Computed values

When Er incorporated on the In sublattice in bixbyite In2O3 (C2-symmetric In site, neutral) is calculated with GGA-PBEsol, the smallest eigenvalue of the on-site force-constant matrix of Er is 14.4 eV/Å², the intermediate principal value of the onsite force-constant tensor Φii of the erbium atom is 16.9 eV/Å² and the maximum principal value of the onsite force-constant tensor Φii of the erbium atom is 17.9 eV/Å².

We ran ωB97M(2)//PBE0-D3(BJ) on the gas-phase reaction Sc2Cl6 → 2 ScCl3 (remark: not checked against measurements) and found that its ΔH_298 of dissociation is 207.8 kJ mol⁻¹.

When gaseous SeH(SMe)⁺ (doublet, cation of: hydrido(methanethiolato)selenium) is calculated with ωB97X-D3(BJ), the centre-to-ligand Se–H distance is 1.472 Å, the distance between the selenium and sulfur atoms is 2.110 Å and the H-Se-S bond angle is 92 degrees.

We ran DD-PBE0 on an interstitial O2 molecule in amorphous In-Ga-Zn oxide (In:Ga:Zn = 1:3:2) (at a site beside a void where it rests at charge 0 as a triplet O2 molecule, with O bonded to no metal, and O bonded to no metal) (remark: a learned potential made the glass; not checked against measurements, and a related check on crystals missed; one site in one model) and found that its effective correlation energy U is 0.02 eV.

We ran r2SCAN + a Boltzmann size-effect model on Ni5Al3 [Cmmm, no. 65] ((110) top surface, in-plane current perpendicular to [001], single crystal, fully diffuse surfaces, setting with a < b) (remark: not checked against measurements; its bulk resistivity comes from a calculation that missed its lab check) and found that its 295 K resistivity of a square nanowire, 5 nm × 5 nm cross-section is 44.3 μΩ cm, its 295 K resistivity of a square nanowire, 10 nm × 10 nm cross-section is 29.6 μΩ cm and its 295 K resistivity of a square nanowire, 20 nm × 20 nm cross-section is 22.2 μΩ cm.

When the initial uptake of tricarbonyl(trimethylenemethane)ruthenium after the inhibitor trimethoxy(propyl)silane (100 Pa; a layer with a one-molecule gap in each cell wherever it stays) on Ru(0001) (bare) versus SiOCH, represented by methylated amorphous SiO2 with 2.8 Si–CH3 and 1.4 OH per nm² (p_precursor = 10 Pa) is calculated with transition-state theory on r2SCAN+rVV10 (no better than guessing on published processes) (remark: this method missed its lab check on sticking probabilities; first steps on ideal surfaces, not a film's selectivity; one patch of a glass that a learned potential made; the slab may have a lower form; this approach missed its lab check on selectivity; uptake on Ru(0001) may be too high; uptake on SiOCH may be too low), the orders of magnitude by which uptake on Ru(0001) is faster than on SiOCH at 150 °C is 11.0.

When a Si atom (in Cl5Si2; bonded to 3 Cl and Si) of reacted Si2Cl6 (split into Cl5Si2 (on O and Zn) and Cl (on Ga)) on bare non-crystalline InGaZnO4 (coverage = 0.86/nm2) is calculated with r2SCAN+rVV10 (remark: one small patch, and a learned potential made the glass; other products may be lower), the length of the shortest silicon–chlorine bond is 2.02 Å, the max. Si-Cl bond distance is 2.14 Å, the Si–Si bond length is 2.37 Å and the height h above the top non-H atom of the adsorbate-free slab is 1.4 Å.

When a Ga atom (bonded to 6 O; 2.56 Å from the defect) at an O vacancy holding two H (charge +2; as one H on metal and a hydroxyl; the missing O was bonded to 3 Ga; nearest metals Ga at 1.8 Å, Ga at 2.4 Å, Ga at 2.8 Å, Ga at 2.9 Å and Ga at 3.1 Å) in amorphous In-Ga-Zn oxide (In:Ga:Zn = 1:4:1) is calculated with r²SCAN (remark: not checked against measurements; a learned potential made the glass; without the cell's charged background, about 0.2 eV higher per unit of positive charge; with the core hole its sign may differ), the initial-state contribution to the Ga 1s binding energy shift from the average over Ga atoms in the defect-free film is -0.23 eV and the Ga 1s binding energy shift in the initial-state approximation, relative to the same atom without the defect is 0.28 eV.

We ran RPBE on an ordered alloy formed by replacing 1 out of every 8 As atoms with C in GaAs [F-43m, no. 216] (neutral Ga8As7C supercell, space group F-43m, uniaxial tension along [111], all other stress components relaxed) and found that its true stress σ at a tensile strain of 13.8% is 8.47 GPa and its true stress σ at a tensile strain of 15% is 7.78 GPa.

When N on O's site in amorphous In-Zn oxide (In:Zn = 5:1) (at an O site originally bonded to In at 2.09 Å, In at 2.10 Å, In at 2.16 Å) is calculated with r²SCAN (remark: a learned potential made the glass; not checked against measurements, and a related check on crystals missed; the RPA puts such levels lower in energy; one site in one model; may include the glass's own relaxation), the E_CBM - E(-/+) is 0.07 eV.

We ran rev-vdW-DF2 on an ordered monolayer of the carboxylic acid C9H18O2 (R-COOH → RCOO* + ½ H2, R = octyl) on bare Au(111) (5.49 molecules per nm², 2 per cell) (remark: this kind of calculation missed its lab check; such changes were mostly too negative; without the herringbone reconstruction) and found that its ΔΦ is -1.03 eV.

We ran PBEsol ΔSCF on r2SCAN geometries on a gallium–vacancy defect pair (GaAl–VO) in α-Al2O3 (charge 0, atom: O with 3 Al at 1.83 to 1.93 Å and 1 Ga at 2.17 Å, 2.2 Å from the defect) (remark: such values missed their lab check) and found that its binding-energy shift of the O 1s photoemission peak from its position in the defect-free material is -0.49 eV.

We ran r²SCAN on polar orthorhombic (Pca21) ZrO2 with Co on 3.12% of the cation sites and compensating vacancies on 1.56% of the O sites (stress-free, one quasi-random Zr31CoO63 cell) (remark: not checked against measurements) and found that its arithmetic mean of the Voigt and Reuss bulk moduli is 196 GPa and its VRH shear modulus is 99 GPa.

When interstitial Mo in monoclinic HfO2 [P21/c] (charge -3, spin 1/2, about C1 symmetry, nucleus: Hf with 7 O at 2.06 to 2.34 Å and 1 Mo at 2.73 Å, 2.73 Å from the atom with the most spin) is calculated with r2SCAN on HSE06 geometries (remark: hardly checked against measurements for such a metal; this charge is never the stable one; the orbital term is left out, and may be large; the isotropic part lacks core polarization), the ¹⁷⁷Hf isotropic hyperfine parameter a_iso is 36.1 MHz and the axial part (A∥ − A_iso)/2 of the ¹⁷⁷Hf hyperfine tensor is 2.76 MHz.

We ran r²SCAN on a fluorine–vacancy defect pair (FO–VO) in tetragonal GeO2 (charge +1, atom: F with 3 Ge at 1.87 to 2.09 Å, part of the defect) and found that its net Bader charge on F in the ground state is -0.78 e.

When one Cl2 molecule in amorphous SiOCN containing 11 atomic percent hydrogen (modeled as Si40O40N18C10H14) (at the minimum-energy site of one simulation cell, centre 3.14 Å from the closest atom of the guest-free glass, closest contact Cl···N = 2.52 Å) is calculated with rev-vdW-DF2 on r2SCAN+rVV10 geometries (remark: not checked against measurements; the glass is a bond-switching model; for the intact gas, which may also react with the glass), the incorporation energy relative to the isolated gas species (negative if bound) is -0.69 eV.

When an O atom (bonded to 1 In and 2 Ga; 3.77 Å from the defect) at an O vacancy holding two H (charge +2; as one H on metal and a hydroxyl; the missing O was bonded to 3 In; nearest metals In at 2.0 Å, In at 2.2 Å, In at 2.2 Å, Ga at 3.0 Å and Zn at 3.1 Å) in In-Ga-Zn oxide (amorphous, 4:2:3 metal atomic ratio) is calculated with LAK on r2SCAN geometries (remark: such values missed their lab check; a learned potential made the glass), the ¹⁷O quadrupolar coupling constant C_Q is 4.37 MHz.

When Mg on Ga's site next to a vacancy of Ga in wurtzite GaN [P63mc] (in the lowest form on its migration path) is calculated with HSE (remark: the pair may not be bound; a rival form or path lies close; not checked against measurements), the ΔV_rel (q = -4, EF = EV) is 9.7 Å3 and the relaxation volume for q = -4, EF at the CBM is -14.7 Å3.

We ran scalar-relativistic MP2 on the titanium–tungsten neutral-atom pair in isolation (classical trajectories on the repulsive branch of the lowest potential curve found, at the stated c.m. energy) (remark: not checked against measurements; less sure, as one determinant describes the pair poorly; far from CCSD(T), as second order isn't enough) and found that its cross section for momentum transfer at an energy of 100 eV is 3.83 Å², its cross section for momentum transfer at an energy of 300 eV is 2.55 Å², its cross section for momentum transfer at an energy of 1000 eV is 1.48 Å² and its cross section for momentum transfer at an energy of 3000 eV is 0.794 Å².

We ran HSE06 + Boltzmann transport with a constant mean free path on B2 TiRu [Pm-3m, no. 221] (r2SCAN-relaxed structure) (remark: the same calculation in r2SCAN missed its lab check) and found that its apparent Hall density at T = 295 K based on the magnitude of the average RH is 1.90 ×10²² cm⁻³ and its 295 K Hall mobility per nm of MFP is 1.50 cm²/Vs.

When a free-standing (110) slab, 1.78 nm thick, of Mo [Im-3m, no. 229] (thickness: 8 atomic layers, top-side adsorbate: ordered N at 7.1 atoms/nm², temperature: 300 K, transport direction: [1-1-1]) is calculated with r²SCAN (remark: not checked against measurements), the G_ball/W (ΔEF = -0.2 eV) is 22.2 G₀/nm, the G_ball/W (ΔEF = -0.1 eV) is 22.6 G₀/nm, the G_ball/W (ΔEF = +0.1 eV) is 22.0 G₀/nm and the G_ball/W (ΔEF = +0.2 eV) is 23.1 G₀/nm.

When a nitrogen–vacancy defect pair (NP–VIn) in InP (lowest-energy configuration for each charge state) is calculated with HSE, the algebraically smallest eigenvalue of Pij, the elastic dipole tensor, in the -2 charge state with EF at the valence-band edge (positive if the crystal expands) is -16.1 eV, the P2 (principal elastic dipole components ordered P1 ≤ P2 ≤ P3, positive = expansive), q = -2, EF = E_VBM is -13.0 eV and the maximum principal elastic dipole, charge -2, EF − E_VBM = 0 (positive for expansion) is -6.7 eV.

We ran ωB97M-V//r2SCAN+rVV10 on the reaction O-H* + benzaldehyde → O-(benzaldehyde·H)* on methyl-terminated amorphous SiO2 with residual OH (2.8 Si-CH3 and 1.4 OH per nm²), a model of SiOCH (1.45 nm² surface unit cell) (remark: r2SCAN+rVV10 missed its lab check on barriers; a lower, reacted state exists; one patch of a glass that a learned potential made; the slab may have a lower form) and found that its Ea from the adsorbed state is 1.74 eV.

We ran optB88-vdW//rev-vdW-DF2 on the ring-opening step cyclo[CCHCHCHCHCH]* -> CHCHCHCCHCH* on the Ru(10-11) surface (remark: not checked against measurements) and found that its reaction energy for separately adsorbed reactants and products is 0.08 eV.